Q: What does PBEsol give for N at the asymmetric 52.2° grain boundary (3 -4 0)/(2 -11 10) (Σ75) in bcc W (lowest arrangement found, 2.66 solute atoms per nm²) (remark: not checked against measurements)?
A: The segregation energy from its most stable site in bulk W (negative if bound) (mean per solute atom) is -2.72 eV.